DFT results

- tetragonal FeMoB2 (space group I41md, #109): DFT (PBE) N(E) within ~0.2 eV of EF 0.455 states/eV per atom, DOS spin polarization near EF -26.52 %, largest local spin magnetic moment μ_spin 1.702 Bohr magnetons
- hexagonal Al2CuAg (space group P-6m2, #187): r2SCAN+rVV10 N(E) within ~0.2 eV of EF 0.218 states/eV per atom
- hexagonal tantalum nitride (space group P63mc, #186): DFT (PBEsol) N(E) within ~0.2 eV of EF 0.207 states/eV per atom
- cubic PbSc3C (space group Pm-3m, #221), +1.5% biaxial strain in (001), no Poisson relaxation: DFT (PBE) N(E) within ~0.2 eV of EF 0.546 states/eV per atom, strain energy per atom 6.258 meV per atom, average of the two in-plane principal stresses (tension taken as positive) 3.431 GPa
- trigonal NbTaMoC3 (space group P3m1, #156): TPSS N(E) within ~0.2 eV of EF 0.469 states/eV per atom
- tetragonal MnMgSb2 (space group P4/nmm, #129): AM05 N(E) within ~0.2 eV of EF 0.537 states/eV per atom, largest local spin magnetic moment μ_spin 3.299 Bohr magnetons
- trigonal Al3Co2Ni (space group P-3m1, #164): WC N(E) within ~0.2 eV of EF 0.546 states/eV per atom, DOS spin polarization near EF 8.06 %, largest local spin magnetic moment μ_spin 0.430 Bohr magnetons
- orthorhombic Al2GaSr2Ge (space group Pmm2, #25), biaxially strained by +0.75% in the (100) plane: DFT (PBEsol) N(E) within ~0.2 eV of EF 0.357 states/eV per atom, strain energy per atom 0.718 meV per atom, average of the two in-plane principal stresses (tension taken as positive) 0.737 GPa